{"formula": "the gas-phase dissociative electron attachment e⁻ + SiFClI → SiFI + Cl⁻", "xc": "ωB97M-V//ωB97X-D3(BJ)", "remark": "not checked against measurements", "0 K thermochemical threshold energy [eV]": -0.86}
{"formula": "elementary step SiHN(CH3)2* → SiN(CH3)2* + H* on the Si-terminated (011) surface of MnP-type RhSi (axes b < a < c)", "xc": "optB88-vdW//rev-vdW-DF2", "remark": "the same calculation in rev-vdW-DF2 missed its lab check", "energy barrier for the surface reaction from the adsorbed initial state [eV]": 0.74}
{"formula": "reaction Al(C2H5)2(Cp)* → Al(C2H5)(Cp)* + C2H5* on Al-terminated θ-CuAl2(001)", "xc": "r2SCAN+rVV10//rev-vdW-DF2", "remark": "this method puts whole depositions too far uphill; a bond is so stretched that an adsorbate may be little more than its pieces", "reaction energy relative to isolated adsorbed species, without coadsorbate interactions [eV]": -0.13}
{"formula": "hexagonal Na2CdSn", "sg": "#194", "case": "structure optimized with r2SCAN", "xc": "r2SCAN + Boltzmann transport with a constant mean free path", "remark": "this method missed its lab check; its Fermi surface is small, so slight doping could change this greatly; the bands' parts of the mean Hall coefficient nearly cancel, so unequal scattering could change even its sign; so anisotropic that a polycrystal's value can lie far from the mean", "ordinary Hall coefficient R0 at 295 K in a weak field parallel to a (negative for electron-like carriers) [×10⁻¹⁰ m³/C]": -294, "ordinary weak-field Hall coefficient at 295 K with the field along the c axis (negative for electron-like carriers) [×10⁻¹⁰ m³/C]": 330, "orientationally averaged weak-field ordinary Hall coefficient at 295 K [×10⁻¹⁰ m³/C]": -86.2}
{"formula": "isolated Mo atom dissolved in a-SiOₓ of composition x = 1.5", "case": "q = 0, average of the lowest-energy sites of the cells", "xc": "PBEsol on r2SCAN geometries", "remark": "not checked against measurements; the glass is a bond-switching model", "solution energy relative to bulk Mo [eV]": 2.75, "solution energy referenced to the isolated Mo atom [eV]": -4.37}
{"formula": "Cu2O(100) surface bearing 5.6 bridging OH groups per nm², representing the native oxide of copper", "case": "reaction Ru(cymene)(chd) → Ru(cymene)* + chd (with one of the surface's OH pulled off it and onto the Ru in the product's settled form; Ru(cymene)(chd) = (1,3-cyclohexadiene)(p-cymene)ruthenium), 1.43 nm² supercell, gas pressure 10 Pa", "xc": "transition-state theory on HSE06-D3(BJ)//r2SCAN+rVV10", "remark": "r2SCAN+rVV10 missed its lab check on sticking probabilities; a higher saddle may lie on the way; a lower path may exist; crowded by its periodic images; its electronic state is in doubt; the saddle may be that of another motion; with estimated vibrations", "log10 of the site-normalised net rate (s⁻¹) at 150 °C, parallel reactions not considered": -20.1, "log10 of the site-normalised net rate (s⁻¹) at 250 °C, parallel reactions not considered": -15.4, "log10 of the site-normalised net rate (s⁻¹) at 350 °C, parallel reactions not considered": -13.4, "log10 of the site-normalised net rate (s⁻¹) at 450 °C, parallel reactions not considered": -11.9}
{"formula": "Σ19 (32-50)[0001] symmetric tilt grain boundary in hcp Ru", "xc": "r²SCAN", "remark": "not checked against measurements; a lower structure may exist", "W_sep (to plain, relaxed crystal faces) [J/m²]": 5.34}
{"formula": "2H-WSe2", "case": "Re dopant on a W site (ReW)", "xc": "DD-RSH-CAM", "remark": "a charge may not be stable", "lowest thermodynamically stable charge state [e]": -1}
{"formula": "non-crystalline InGaZnO4", "case": "In atom (neighbours O at 2.11, 2.11, 2.18, 2.24, 2.25 and 2.32 Å; nearest metal Zn at 2.93 Å; 4.83 Å from the defect) at an O vacancy (charge +1; the missing O was bonded to 1 Ga and 2 Zn; nearest metals Ga at 1.7 Å, Zn at 2.1 Å, Zn at 2.4 Å, Ga at 3.2 Å and Ga at 3.4 Å)", "xc": "LAK on r2SCAN geometries", "remark": "a learned potential made the glass; it may ionize in a larger cell; this form is never the stable one in HSE06", "local s spin magnetization inside the PAW sphere [electrons]": 0.008, "p-electron spin moment of the atom within its PAW sphere [electrons]": 0.004, "spin-up minus spin-down d occupation in the atom's PAW sphere [electrons]": 0.001}
{"formula": "polar o-ZrO2 with 6.25% of the cations replaced by Ce", "case": "film orientation (111), biaxial strain 0%, one Zr30Ce2O64 SQS, switching path: uniform, via tetragonal", "xc": "r2SCAN+rVV10", "mean anion shift relative to the cation sublattice [Å]": 0.558, "average effective charge carried by an anion during switching [e]": -1.96}
{"formula": "amorphous Al2O3 film surface with an areal OH density of 7.2/nm²", "case": "reaction Ru(tmm)(CO)3 → Ru(tmm)(CO)2* + CO (Ru(tmm)(CO)3 = tricarbonyl(trimethylenemethane)ruthenium) at a full inhibitor layer of bis(dimethylamino)dimethylsilane (bound by SiMe2(NMe2)2 + H* → SiC4H12N* + C2H7N; 1.8 per nm²), 1.11 nm² periodic slab model", "xc": "HSE06-D3(BJ)//r2SCAN+rVV10", "remark": "not checked against measurements; from a constrained structure, not a true saddle; one patch of a glass that a learned potential made; the slab has a lower form", "transition-state energy relative to the separated reactants [eV]": 2.04, "energy barrier with respect to the adsorbed state [eV]": 2.61, "shift of the transition-state energy by the inhibitor, inhibited less uninhibited surface, each at its best site [eV]": 1.28}
{"formula": "Zn vacancy near the interface of amorphous HfO2 on amorphous InGaZn4O7", "case": "within non-crystalline InGaZn4O7, 2.2 Å from interface no. 1", "xc": "TASK", "remark": "one site in one model; a metastable level in HSE06; the glass itself may hold the carrier; the defect moves or rebonds away from this site; includes a wider rearrangement of the stack; the same calculation in HSE06 missed its lab check", "Et − Ev (+1/0), a-InGaZn4O7 [eV]": 0.41, "Et − Ev (0/-2), a-InGaZn4O7 [eV]": 0.37}
{"formula": "rutile GeO2", "sg": "#136", "case": "Si dopant on a Ge site (SiGe), charge state 0, defect concentration 1×10²⁰ cm⁻³, orientational average", "xc": "PBEsol (partly with r2SCAN force constants) + T-matrix and Boltzmann transport", "remark": "the same calculation in r2SCAN missed its lab check", "lattice contribution to thermal conductivity at 300 K including boundary scattering with Lb = 20 nm [W/(m·K)]": 13.0, "lattice contribution to thermal conductivity at 300 K including boundary scattering with Lb = 100 nm [W/(m·K)]": 23.0, "lattice contribution to thermal conductivity at 300 K including boundary scattering with Lb = 1000 nm [W/(m·K)]": 34.5}
{"formula": "low quartz (SiO2)", "case": "C dopant on an O site (CO)", "xc": "HSE06", "remark": "this charge state isn't settled", "d_min(C–Si), q = -1 [Å]": 1.74, "off-center distance of the C dopant, charge state -1 [Å]": 0.37, "d_min(C–Si), q = -2 [Å]": 1.75, "off-center distance of the C dopant, charge state -2 [Å]": 0.46}
{"formula": "gas-phase reaction ReCl(CO)5 → ReCl(CO)4 + CO", "xc": "PBE0-D3(BJ)", "Re-C bond length to the leaving ligand in the reactant [Å]": 2.003, "Wiberg-Mayer bond order to the leaving group (total)": 0.79, "k_rel (relaxed force constant) of the bond undergoing dissociation [N/m]": 235, "total Bader charge of the departing ligand in the reactant complex [e]": -0.13, "vertical bond dissociation energy, electronic energy only [kJ mol⁻¹]": 202}
{"formula": "the gas-phase dissociative electron attachment e⁻ + ZnFCl → ZnCl⁻ + F", "xc": "B2GP-PLYP-D3(BJ)//ωB97X-D3(BJ)", "remark": "not checked against measurements", "0 K thermochemical threshold energy [eV]": 3.02}